Ga$_{2}$O$_{3}$ (amorphous), Ga atom (bonded to 6 O; to 5 O without the defect; 2.70 Å from the defect) at interstitial H (charge -1; as a hydroxyl; nearest metals Ga at 2.4 Å, Ga at 2.5 Å, Ga at 2.7 Å, Ga at 3.3 Å and Ga at 3.3 Å) | HSE06 on r2SCAN geometries (remark: such values missed their lab check; a learned potential made the glass; metals trap two of the electrons; includes a lasting rearrangement of the glass) | C_Q(⁷¹Ga): -6.1 MHz
amorphous gallium-zinc oxide (1:5 Ga:Zn), Ga atom (neighbours O at 1.83, 1.84 and 1.86 Å; H at 1.60 Å; nearest metal Zn at 2.89 Å; 1.6 Å from the defect) at an O vacancy holding one H (charge +1; as H on metal; the missing O was bonded to 1 Ga and 3 Zn; nearest metals Ga at 1.8 Å, Zn at 2.0 Å, Zn at 2.5 Å, Zn at 2.7 Å and Ga at 3.2 Å) | r2SCAN (remark: such values missed their lab check; a learned potential made the glass) | C_Q(⁷¹Ga): 14.5 MHz | asymmetry parameter η of the electric field gradient tensor: 0.83
In-Ga-Zn oxide (amorphous, 2:3:1 metal atomic ratio), Ga atom (bonded to 4 O; 3.91 Å from the defect) at interstitial H (charge +1; as a hydroxyl; nearest metals Ga at 2.3 Å, Ga at 2.5 Å, Ga at 2.5 Å, Ga at 2.9 Å and Zn at 3.0 Å) | LAK on r2SCAN geometries (remark: such values missed their lab check; a learned potential made the glass; includes a lasting rearrangement of the glass) | C_Q(⁷¹Ga): -16.6 MHz
amorphous gallium-zinc oxide (2:1 Ga:Zn), Ga atom (bonded to 4 O at 1.83 to 1.89 Å) (the 2nd highest in coupling of 3 such), quenched structure 7, no defects | r2SCAN (remark: such values missed their lab check; a learned potential made the glass) | C_Q(⁷¹Ga): 12.3 MHz | asymmetry parameter η of the electric field gradient tensor: 0.86